First-principles data

MnCo$_4$Pd (P3m1) by DFT-PBEsol (remark: doubtful) -> density of states within about 0.2 eV of the Fermi level 1.136 states/eV per atom, spin polarisation near the Fermi level -14.60 %, largest spin moment on one atom 1.674 μB